Calculated properties

Compound; Symmetry; Theory; Result
HgPuO4; P21/c; r2SCAN+U; "2p-projected electron count per O site in the occupied bands 4.5; DOS-weighted average of E − E_VBM over occupied O 2p states -2.54 eV"
tetragonal Ti4ZnIn3; P4/mmm, no. 123; r2SCAN; "5p-projected electron count per In site in the occupied bands 2.5; E_F-referenced center of mass of the occupied In 5p partial DOS -3.23 eV"
C21H14N2OS; P-1; r2SCAN+rVV10; "2p-projected electron count per N site in the occupied bands 3.5; DOS-weighted average of E − E_VBM over occupied N 2p states -4.16 eV; 3p-projected electron count per S site in the occupied bands 3.7; DOS-weighted average of E − E_VBM over occupied S 3p states -3.51 eV"
TlEuOs2O8; C2/c; r2SCAN; "4f-projected electron count per Eu site in the occupied bands 6.5; E_F-referenced center of mass of the occupied Eu 4f partial DOS -0.67 eV; 5d-projected electron count per Os site in the occupied bands 5.0; E_F-referenced center of mass of the occupied Os 5d partial DOS -5.75 eV; 2p-projected electron count per O site in the occupied bands 4.8; E_F-referenced center of mass of the occupied O 2p partial DOS -4.45 eV"
monoclinic Mn3Zn7; C2/m, no. 12; r2SCAN; "3d-projected electron count per Mn site in the occupied bands 5.8; E_F-referenced center of mass of the occupied Mn 3d partial DOS -2.90 eV; 3d-projected electron count per Zn site in the occupied bands 10; E_F-referenced center of mass of the occupied Zn 3d partial DOS -7.70 eV"
cubic dicalcium silicide; -; r2SCAN; "3p-projected electron count per Si site in the occupied bands 4.5; DOS-weighted average of E − E_VBM over occupied Si 3p states -0.54 eV"
TlCu2MoCl8; P-1; r2SCAN+U+rVV10; "3p-projected electron count per Cl site in the occupied bands 5.4; DOS-weighted average of E − E_VBM over occupied Cl 3p states -3.22 eV"
monoclinic Gd6H2C3O; C2/m, no. 12; r2SCAN; "5d-projected electron count per Gd site in the occupied bands 1.9; E_F-referenced center of mass of the occupied Gd 5d partial DOS -2.72 eV; 4f-projected electron count per Gd site in the occupied bands 7.0; E_F-referenced center of mass of the occupied Gd 4f partial DOS -4.80 eV; 1s-projected electron count per H site in the occupied bands 1.2; E_F-referenced center of mass of the occupied H 1s partial DOS -5.15 eV"